DFT results

TaHfO3N (P21, no. 4) / DFT-r2SCAN / average volume per atom 10.9 Å3/atom
MgCdS2 (magnesium cadmium sulfide) (Cmmm, no. 65) / r2SCAN+rVV10 / calculated density 3.37 g cm⁻³ / atomisation energy per atom 3.49 eV atom⁻¹
layered MnLi2O3 / DFT-r2SCAN / G 91 GPa / modulus of elasticity in tension 220 GPa
Co3PdF12 (cobalt palladium fluoride) (P-1, no. 2) / r2SCAN+U / formation energy from the elements -1.97 eV atom⁻¹